{"compound": "BiCl3", "system": "sheet, -2.4% biaxial strain in its plane", "method": "PBEsol", "mean distance to the nearest neighbour [Å]": 2.713, "height between the outermost atoms [Å]": 3.141, "shortest distance from Cl to its first shell of neighbours [Å]": 2.713, "longest distance from Cl to its first shell of neighbours [Å]": 2.713}
{"compound": "Br4 Cu1 Sb1", "system": "two-dimensional (2D) nanosheet", "method": "AM05", "hole mass (harmonic mean over directions) [m_e]": 1.067}
{"compound": "Bi2OS2", "system": "sheet", "method": "PBE+D3(BJ)", "calculated band gap [eV]": 1.01}
{"compound": "tetragonal Ba2 O5 Sr1 V1", "space_group": "I4/mcm, #140", "method": "PBE+U", "net magnetic moment [μB/atom]": 0.00}
{"compound": "tetragonal Co2 Ir1", "space_group": "I4/mmm, #139", "system": "pressure: 10 GPa", "method": "PBEsol", "density of states within about 0.4 eV of the Fermi level [states/eV per atom]": 1.317, "largest spin moment on one atom [μB]": 1.389}
{"compound": "orthorhombic Ge1 Si1 Sn2", "space_group": "Pmm2, #25", "system": "biaxially strained by +1% in the (001) plane, cell otherwise fixed", "method": "LDA", "density of states within about 0.2 eV of the Fermi level [states/eV per atom]": 0.064, "energy relative to the unstrained cell [meV/atom]": 1.958, "mean in-plane stress, positive in tension [GPa]": 1.301}
{"compound": "rhombohedral Hg3 Se1 Te4 Zn2", "space_group": "R3m, #160", "system": "biaxially strained by -1.5% in the (0001) plane", "method": "PBEsol", "volume [Å³/atom]": 30.1}
{"compound": "tetragonal Cd1 Mg2 O4 Zn1", "space_group": "P4mm, #99", "system": "uniaxial strain ε = -0.8% along [110]", "method": "PBEsol", "remark": "without LO-TO splitting", "highest zone-center phonon frequency [cm-1]": 564}
{"compound": "tetragonal strontium magnesium tungstate", "space_group": "I4/m, #87", "system": "biaxially strained by -3.6% in the (001) plane", "method": "SevenNet-0 (machine-learned potential)", "volume [Å³/atom]": 12.4}
{"compound": "orthorhombic Si8 Ti3 Zr1", "space_group": "Amm2, #38", "method": "optB86b-vdW", "remark": "doubtful: it includes the strain energy of another functional's geometry", "formation energy [eV/atom]": -0.59}
{"compound": "trigonal Ge4 Si5 Sn3", "space_group": "P3m1, #156", "method": "GFN1-xTB (tight binding)", "remark": "without LO-TO splitting", "highest zone-center phonon frequency [cm-1]": 386}
{"compound": "trigonal Ge3 Sn1", "space_group": "P-3m1, #164", "system": "biaxially strained by -1.6% in the (0001) plane", "method": "PBE", "energy relative to the unstrained cell [meV/atom]": 5.996, "mean in-plane stress, positive in tension [GPa]": -2.198}
{"compound": "trigonal Cr1 N3 Nb1 Ti1", "space_group": "P3m1, #156", "method": "PET-OMat-S (machine-learned potential)", "remark": "without LO-TO splitting", "highest zone-center phonon frequency [cm-1]": 566}
{"compound": "orthorhombic Ta1 W2", "space_group": "Fmmm, #69", "system": "biaxially strained by +0.75% in the (001) plane", "method": "r2SCAN", "remark": "without LO-TO splitting", "highest zone-center phonon frequency [cm-1]": 194}
{"compound": "half-Heusler MnCoTe", "method": "LDA", "net magnetic moment [μB/atom]": 1.33}
{"compound": "Mg5Zn2O7", "space_group": "C2/m", "system": "+4.5% uniaxial strain along [010]", "method": "r²SCAN+D4", "mean electronic relative permittivity": 3.447, "long-wavelength refractive index (mean over directions)": 1.857}